| Crystal | Space group | Case | Theory | Result |
|---|---|---|---|---|
| Zn₈Ge₈MoTe₇O₄₈ | P312, No. 149 | - | r2SCANh | magnetic moment per atom 0.00 μB per atom |
| HfTi4N4 | C2/m | (31-2) surface | DFT (r2SCAN) | workfunction 2.76 eV |